Simulation summary

PBEsol gives the (11-20) face of Pd1 Ru1 Si4 in R-3m, no. 166 (slab thickness = 8.1 Å) a workfunction of 4.74 eV.
LDA gives a nanosheet of ordered Hf0.5Ti0.5Se2 in C2/m, no. 12 (1-layer) (remark: doubtful: it includes the strain energy of another functional's geometry) a formation enthalpy of -1.18 eV per atom.
PBE gives the (11-20) face of Be1 Mg1 O2 in P3m1, no. 156 (slab thickness = 9.1 Å) an E_vac − E_CBM of 1.88 eV.
PBE gives the (1 1 1) face of face-centered cubic Ag (slab thickness = 7.2 Å) a workfunction of 4.42 eV. Experiment gives the (111) surface of Ag (Fm-3m) a work function of 4.5 eV (single crystal, (111) face, 298 K, UPS secondary electron cutoff).
PBE predicts that the (11-20) face of Ni1 Pd1 in R-3m, no. 166 (slab thickness = 6.6 Å) (remark: doubtful: it includes the strain energy of another functional's geometry) has a surface energy per unit area of 1.90 J/m^2.
rev-vdW-DF2 predicts that Ag substituting for Fe in CdI2-type FeBr2 in P-3m1 (11.1% Ag) has a total spin magnetic moment of the cell of 33 μB and a maximum local spin moment of 3.502 μB.
r2SCAN gives the (1 0 1) face of Mn1 Si2 in I4/mcm, no. 140 (slab thickness = 7.2 Å) (remark: doubtful: it includes the strain energy of another functional's geometry) a surface energy per unit area of 1.73 J/m^2.
PBE+D3(BJ) gives Cu1 O2 Sn1 in P4mm, no. 99 a cell parameter a of 3.859 Å, a cell length c of 4.060 Å, a ρ of 5.885 g cm⁻³, an average nearest-neighbor distance of 2.035 Å and an average interlayer spacing of 4.059 Å.
PET-MAD-S 1.6 (machine-learned potential) predicts that the Zr_Ti defect in ordered Hf0.5Ti0.5C in R-3m, no. 166 (1 in every 7 substituted) has a substitution energy of 0.22 eV.
PBE+D3(BJ) gives a nanosheet of Cd1 I2 in R3m, no. 160 (3 ML) a cleavage energy of 0.21 J/m^2.
PBE predicts that a neutral N vacancy (next to 6 W) in TaW2N3 in P-6m2 (24-atom cell) has a D(E) averaged from about 0.4 eV below to about 0.4 eV above E_F of 0.295 states/eV per atom.
vdW-DF gives the (0001) face of Mn1 Zn3 in P6_3/mmc, no. 194 (slab thickness = 8.7 Å) a surface energy per unit area of 1.17 J/m^2.
PBE gives the (001) surface of BaSi in Cmcm (10.2 Å film) (remark: doubtful: it includes the strain energy of another functional's geometry) a surface energy per unit area of 0.49 J/m^2.
PBEsol gives the (10-10) face of ordered CuIn0.5Ga0.5O2 in P-3m1, no. 164 (slab thickness = 5.4 Å) a calculated E_g^dir of 0.966 eV.
RPBE gives Ir2NiSi6 in Immm (remark: doubtful: it includes the strain energy of another functional's geometry) a formation enthalpy of -0.38 eV per atom.
HSE06@PBE predicts that In6 S1 Se3 Te2 in Cm, no. 8 has a calculated E_g^dir of 0.851 eV.
HSE06@PBE gives the (110) surface of zinc-blende CdSe in F-43m (10.8 Å film) an E_vac − E_CBM of 4.19 eV. In experiments on CdSe (hexagonal, P63mc), the electron affinity is 4.95 eV.
PBE predicts that Au1 Pb4 Pd1 in I422, no. 97 has a D(E) averaged from about 0.4 eV below to about 0.4 eV above E_F of 0.466 states/eV per atom.
r2SCAN predicts that the (11-20) face of C1 Ge1 Si2 in P3m1, no. 156 (slab thickness = 3.4 Å) has a VBM depth below vacuum of 5.07 eV.
PBE gives the (1 0 0) face of Ge1 Sb1 Zr1 in P4/nmm, no. 129 (slab thickness = 9.5 Å) (remark: doubtful: it includes the strain energy of another functional's geometry) a surface energy per unit area of 1.31 J/m^2.
PBE gives ordered Sn0.5Ge0.5Se0.5Te0.5 in R3m, no. 160 a lowest zone-center optical phonon frequency (negative if imaginary) of 59.26 cm⁻¹.
HSE06 predicts that MgCdZn2O4 in Amm2 has a calculated energy band gap of 2.28 eV.
PET-OMat-S (machine-learned potential) predicts that Co1 Cr1 Ir1 Pb1 in F-43m, no. 216 has a bulk modulus B of 148 GPa.
PET-OMat-S (machine-learned potential) predicts that the neutral V_Si defect in Co1 Si2 in I4/mmm, no. 139 (24-atom supercell at -1.2% equibiaxial strain parallel to (001), Si-rich growth conditions) has a formation enthalpy of 2.06 eV.
HSE06@PBE predicts that a nanosheet of O1 Sn1 in Pmn2_1, no. 31 (2 ML) has an E_vac − E_CBM of 2.92 eV. Experimentally, O1 Sn1 (P4/nmm) has an electron affinity of 3.8 eV (printed film about 4 nm thick, UPS).
PBE predicts that ordered W0.5Mo0.5Si2 in P2, no. 3 has a bulk modulus B of 214 GPa.
LDA gives the (1 1 0) face of Co1 Ge1 Ni1 Si1 in Pmm2, no. 25 (slab thickness = 8.9 Å) a workfunction of 5.03 eV.
TPSS gives a nanosheet of Bi2 Te3 in R-3m, no. 166 (1-layer) a VBM depth below vacuum of 5.43 eV. In experiments on Bi2 Te3 (R-3m), the ionisation energy is 5.3 eV (photoemission threshold).
PBEsol predicts that SrCH2O3Cl in C2/m (remark: doubtful) has a m_e* of 3.92 m0.
PBE gives RuCoNiAl3 in P3m1 a single-crystal elastic constant C33 of 350.2 GPa, a single-crystal elastic constant C44 of 79.79 GPa and a polycrystalline Poisson's ratio ν (Hill average) of 0.283.
LDA predicts that the Zr_Ta defect in C2 Ta1 Y1 in R-3m, no. 166 (1 in every 7 substituted) has a substitution energy of 0.20 eV.
PET-OMat-S (machine-learned potential) predicts that Al6 Mo1 Ti1 in P-1, no. 2 has an atomic volume of 15.4 Å³ per atom.